GaN, pair made of a vacant Ga site and an Al-for-Ga substitution (Va_Ga–Al_Ga), charge 0, spin 3/2, about Cs symmetry, nucleus: Ga with 4 N at 1.91 to 1.96 Å, 3.83 Å from the atom with the most spin, mean of 2 alike by DD-PBE0 on HSE06 geometries (remark: the isotropic part lacks core polarization) => isotropic hyperfine parameter a(⁶⁹Ga) -29.2 MHz, anisotropic part (A∥ − a_iso)/2 of the ⁶⁹Ga hyperfine interaction 0.38 MHz